Simulation summary

formula, case, functional, remark, "Cl 2p3/2 binding energy (referenced to the vacuum level of the adsorbate-free surface, calibrated to one measured line) [eV]"
amorphous HfO2 with 6.7 F per nm², "Cl atom (in ClF; bonded to F) of reacted ClF3 (split into ClF2 (on Hf) and F (on Hf)), coverage 0.84 per nm²", HSE06 ΔSCF on r2SCAN+rVV10 geometries, "its lab check passed, but had no case like this; one small patch, and a learned potential made the glass; the surface is metastable, as it has a lower form; other products may be lower; less sure, as electrons probably drifted into a level that the hole pulls down", 206.60
"Si0.5Ge0.5(100), with OH on each dimer's Si and H on its Ge, on alternate sides of the row", "Cl atom (bonded to Hf; one of 4 alike) of intact adsorbed HfCl4, coverage 0.82 per nm²", r2SCAN ΔSCF on r2SCAN+rVV10 geometries, "its lab check passed, but had no case like this; one random arrangement of the alloy", 204.09